First-principles data

Hg4ZnSSe4 (space group Imm2) by HISS → mean atomic volume 26.8 Å3/atom
Mo2TaTi (space group F-43m) by PET-OMAD-S (machine-learned potential) → mean atomic volume 15.8 Å3/atom
Ni3Cs2Se4 (space group Fmmm) by HSE06 → mean atomic volume 27.8 Å3/atom
TiIn2CaO6 (space group R3), at 9 GPa by LDA+U → mean atomic volume 11.6 Å3/atom
Ta2Ni4Al3Ga3 (space group I4/mmm) by r²SCAN+rVV10 → mean atomic volume 13.2 Å3/atom
AgNa2AsSe4 (space group I-4) by r²SCAN → mean atomic volume 26.5 Å3/atom
zincblende beryllium monosulfide (space group F-43m), -2% uniaxial strain along [001] by PET-OMat-S (machine-learned potential) → mean atomic volume 14.4 Å3/atom
Rh3Hf2Sc (space group P4/mmm) by r²SCAN+SOC → mean atomic volume 17.0 Å3/atom